When ordered Rb$_{0.5}$Na$_{0.5}$At [R$\bar{3}$m] is calculated with r2SCAN shifted to the HSE06 gap+SOC, the ordinary-ray index of refraction at a wavelength of 589 nm is 2.01 and the refractive index n$_{c}$ at 589 nm is 2.02.

When RaPbTeO$_{6}$ [P312] is calculated with r2SCAN shifted to the HSE06 gap, the ordinary-ray index of refraction at a wavelength of 589 nm is 1.96 and the refractive index n$_{c}$ at 589 nm is 1.88.

When TlPuVCl6 [P-31c] is calculated with r2SCAN+U+rVV10 shifted to the HSE06 gap, the ordinary-ray index of refraction at a wavelength of 589 nm is 1.86 and the refractive index n$_{c}$ at 589 nm is 1.80.

When BaLaGaO$_{4}$ [P2$_{1}$/m] is calculated with r2SCAN shifted to the HSE06 gap, the index of refraction along b at a wavelength of 589 nm is 1.87, the refractive index n at 47° from [100] (λ = 589 nm) is 1.91 and the refractive index at 589 nm at 29° to the c axis is 1.94.

We ran r2SCAN+rVV10 shifted to the HSE06 gap on AgI [P6$_{3}$mc] and found that its ordinary-ray index of refraction at a wavelength of 589 nm is 2.32 and its refractive index n$_{c}$ at 589 nm is 2.50. Measurements on AgI (hexagonal, P63mc) find a refractive index of 2.21 (at 589 nm, in the basal plane, 298 K) and a refractive index of 2.229 (at 589 nm, along c).

We ran r2SCAN shifted to the HSE06 gap on Ba$_{5}$Zr$_{2}$N$_{6}$ [C2/c] and found that its refractive index at 589 nm at 15° to the c axis is 2.50, its refractive index n at 21° from [100] (λ = 589 nm) is 2.56 and its index of refraction along b at a wavelength of 589 nm is 2.59.

We ran r2SCAN+rVV10 shifted to the HSE06 gap on PbWO$_{4}$I [C2/m] and found that its index of refraction along b at a wavelength of 589 nm is 2.02, its refractive index n at 8° from [100] (λ = 589 nm) is 2.12 and its refractive index n for 589 nm light polarised almost normal to the a–b plane is 2.48.

We ran r2SCAN+rVV10 shifted to the HSE06 gap on C18H16Cl2N4O2S2 [P-1] and found that its RI at 589 nm (vibration direction 45° from b) is 1.63, its 589 nm index of refraction with vibration direction approximately normal to (100) is 2.04 and its refractive index at 589 nm at 44° to the c axis is 2.15.

We ran r2SCAN+rVV10 shifted to the HSE06 gap on Ac$_{2}$AgUS$_{6}$ [R3] and found that its ordinary-ray index of refraction at a wavelength of 589 nm is 2.85 and its refractive index n$_{c}$ at 589 nm is 2.77.

When Rb2HfBr2F4 [I4/mmm] is calculated with r2SCAN+rVV10 shifted to the HSE06 gap, the ordinary-ray index of refraction at a wavelength of 589 nm is 1.56 and the refractive index n$_{c}$ at 589 nm is 1.67.

When CuZn2F6 [P21/c] is calculated with r2SCAN shifted to the HSE06 gap, the index of refraction along b at a wavelength of 589 nm is 1.46, the refractive index at 589 nm at 47° to the c axis is 1.48 and the refractive index n at 18° from [100] (λ = 589 nm) is 1.51.

When Mn$_{2}$RhI$_{6}$ [C2/m] is calculated with r2SCAN+U+rVV10 shifted to the HSE06 gap, the refractive index at 589 nm at 7° to the c axis is 2.58, the index of refraction along b at a wavelength of 589 nm is 2.71 and the 589 nm index of refraction with vibration direction approximately normal to (100) is 2.81.

We ran r2SCAN+rVV10 shifted to the HSE06 gap on KIn2PuI6 [R3] and found that its ordinary-ray index of refraction at a wavelength of 589 nm is 2.24 and its refractive index n$_{c}$ at 589 nm is 2.14.

When PtSi$_{4}$P$_{4}$ [P1] is calculated with r2SCAN shifted to the HSE06 gap, the RI at 589 nm (vibration direction 12° from b) is 3.74, the refractive index at 589 nm at 35° to the c axis is 3.73 and the refractive index at 589 nm at 55° to the c axis is 4.11.

We ran r2SCAN+rVV10 shifted to the HSE06 gap on SrCaZnSbAs [Cmc21] and found that its refractive index along the a axis at 589 nm is 3.76, its index of refraction along b at a wavelength of 589 nm is 3.82 and its refractive index n$_{c}$ at 589 nm is 3.53.

We ran r2SCAN+rVV10 shifted to the HSE06 gap on CrAsSe$_{3}$ [Pnma] and found that its refractive index along the a axis at 589 nm is 3.96, its index of refraction along b at a wavelength of 589 nm is 4.53 and its refractive index n$_{c}$ at 589 nm is 4.19.

When BaCrWO$_{6}$ [C2] is calculated with r2SCAN+U shifted to the HSE06 gap, the refractive index at 589 nm at 16° to the c axis is 2.01, the index of refraction along b at a wavelength of 589 nm is 2.22 and the refractive index n at 18° from [100] (λ = 589 nm) is 2.31.

We ran r2SCAN+rVV10 shifted to the HSE06 gap on GaSbS$_{3}$ [P2$_{1}$/c] and found that its refractive index n for 589 nm light polarised almost normal to the a–b plane is 2.83, its index of refraction along b at a wavelength of 589 nm is 2.94 and its refractive index n at 5° from [100] (λ = 589 nm) is 3.07.

When NaTlMg$_{2}$F$_{6}$ [P4/mmm] is calculated with r2SCAN shifted to the HSE06 gap, the ordinary-ray index of refraction at a wavelength of 589 nm is 1.62 and the refractive index n$_{c}$ at 589 nm is 1.60.

When ordered LiTa$_{0.5}$Nb$_{0.5}$S$_{2}$ [P$\bar{6}$m2] is calculated with r2SCAN shifted to the HSE06 gap, the ordinary-ray index of refraction at a wavelength of 589 nm is 5.15 and the refractive index n$_{c}$ at 589 nm is 3.12.

When Fr$_{2}$Se$_{3}$ [Cmc2$_{1}$] is calculated with r2SCAN+rVV10 shifted to the HSE06 gap, the refractive index along the a axis at 589 nm is 2.95, the index of refraction along b at a wavelength of 589 nm is 2.11 and the refractive index n$_{c}$ at 589 nm is 2.31.

We ran r2SCAN+rVV10 shifted to the HSE06 gap on C$_{10}$H$_{14}$GeN$_{6}$O$_{4}$ [C2/c] and found that its index of refraction along b at a wavelength of 589 nm is 1.66, its refractive index n$_{c}$ at 589 nm is 1.73 and its refractive index along the a axis at 589 nm is 1.94.

We ran r2SCAN+rVV10 shifted to the HSE06 gap on Ca2HgUS6 [R3] and found that its ordinary-ray index of refraction at a wavelength of 589 nm is 2.79 and its refractive index n$_{c}$ at 589 nm is 2.54.

When C$_{4}$H$_{4}$N$_{6}$S$_{4}$Zn [P2$_{1}$2$_{1}$2$_{1}$] is calculated with r2SCAN+rVV10 shifted to the HSE06 gap, the refractive index along the a axis at 589 nm is 1.99, the index of refraction along b at a wavelength of 589 nm is 2.03 and the refractive index n$_{c}$ at 589 nm is 2.09.